DFT results

At the r2SCAN level, InAlP2 (P-4m2) with 1.56% of the P sites occupied by Ge (3.4×10²⁰ cm⁻³) (non-SOC calculation, ordered alloy host at its undoped r2SCAN lattice constants, periodic neutral impurity array) (remark: not checked against measurements) shows a fraction of the conduction band edge state on germanium of 0.4 % and an energy of the minority-spin conduction band edge relative to the majority-spin edge of 0.005 eV.